Simulation summary

r2SCAN gives TaNb2As (I-4) a quadrupole coupling size (As) of 48.0 MHz and a highest NQR line (As) of 25.2 MHz. r2SCAN gives LiHgNpO5 (C2/c) a bulk over shear modulus of 2.73, a longitudinal sound speed of 3.31 km/s, a transverse sound speed of 1.64 km/s, a mean sound speed of 1.85 km/s, a Debye temperature of 224 K and a minimum lattice thermal conductivity of 0.61 W/(m K). r2SCAN predicts that NiPtCuSn (Pmmm) has an absorption of a small sphere in water (400 to 700 nm) of 17 μm²/μm³ and an absorption of a small sphere in water (700 to 1350 nm) of 5.5 μm²/μm³. r2SCAN+rVV10 gives C16H12N2O5Zn (P21) an energy above hull of 189 meV/atom, a cohesive energy of 5.24 eV/atom and a density of 1.79 g/cm³. r2SCAN gives Nb6CoGa2 (P-62m) an absorption of a small sphere in water (400 to 700 nm) of 12 μm²/μm³ and an absorption of a small sphere in water (700 to 1350 nm) of 3.8 μm²/μm³. r2SCAN gives RuPtGaAl (F-43m) a permittivity at 633 nm (ε1) of 3.0 and a permittivity at 633 nm (ε2) of 16. r2SCAN gives MgPd2 (C2/m) a bulk modulus of 129 GPa. r2SCAN with spin–orbit coupling predicts that CsKSnF4 (I4mm) has a valence spin splitting of 5 meV, a valence spin splitting coefficient α of 0.11 eV Å, a conduction spin splitting of 30 meV and a conduction spin splitting coefficient α of 0.18 eV Å. r2SCAN predicts that MgIn3Ga4 (C2/m) has a field gradient Vzz (Mg) of 1.34 ×10²¹ V/m², a field gradient's asymmetry (Mg) of 0.23, a quadrupole coupling size (Mg) of 6.44 MHz and a highest NQR line (Mg) of 1.91 MHz. r2SCAN gives SrLa4Al4TiO15 (Cmmm) an electrons per atom (filled shells, La 5d) of 1.1, a band centre from the valence band top (filled shells, La 5d) of -2.66 eV, an electrons per atom (filled shells, La 4f) of 0.2, a band centre from the valence band top (filled shells, La 4f) of -1.63 eV, an electrons per atom (filled shells, Al 3p) of 0.6 and a band centre from the valence band top (filled shells, Al 3p) of -3.91 eV. r2SCAN predicts that Sr3W2N6 (I4/mmm) has a plasma frequency of 2.15 eV, a rms Fermi velocity of 5.14 ×10⁵ m/s, a resistivity times mean free path of 66.1 ×10⁻¹⁶ Ω m², a lowest plasma frequency of 0.08 eV, a highest plasma frequency of 2.63 eV and a resistivity times mean free path along best axis of 44.1 ×10⁻¹⁶ Ω m². r2SCAN predicts that KSr3(CO3)4 (R32) has a formation energy of -2.16 eV per atom. r2SCAN predicts that MgSeO3·2H2O (P21/c) has a field gradient Vzz (Mg) of -0.97 ×10²¹ V/m², a field gradient's asymmetry (Mg) of 0.81, a quadrupole coupling size (Mg) of 4.67 MHz, a highest NQR line (Mg) of 1.27 MHz, a field gradient Vzz (Se) of -35.5 ×10²¹ V/m² and a field gradient's asymmetry (Se) of 0.08. r2SCAN gives RbRu2(P2O7)2 (P-1) a mean Bader charge (Rb) of 0.90 e, a mean Bader charge (Ru) of 1.89 e, a mean Bader charge (P) of 3.88 e and a mean Bader charge (O) of -1.44 e. r2SCAN+rVV10 shifted to the HSE06 gap predicts that Rb3CeY2S6 (C2/m) has an onset of direct absorption at 1 per μm of 3.17 eV, a calculated onset above band gap of 0.22 eV, an onset of direct absorption at 10 per μm of 5.46 eV, a direct absorption at 589 nm of 0.00 per μm and an efficiency of an ideal solar cell 0.5 μm thick by direct absorption of 2.5 %. r2SCAN with spin–orbit coupling gives Nb2Co3Ir3 (Pmmm) a magnetic anisotropy constant of 2.88 MJ/m³ and a magnetic anisotropy energy of 0.65 meV per magnetic atom.